Computed values

TASK run on RbAgH2Br4 in I222, (010) surface, 12.1 Å film finished: ionisation energy = 6.19 eV
r2SCAN run on Sr2ZnPBi in P21/m, (010) face, film thickness 8.9 Å finished: ionisation energy = 4.06 eV
HSE06 run on AlSc2Y3N6 in C2/m, (010) face, film thickness 14.7 Å finished: ionisation energy = 3.19 eV
r2SCAN+D3(BJ) run on TiZnBaSe4 in P4/nbm, (100) face, film thickness 8.1 Å finished: ionisation energy = 6.10 eV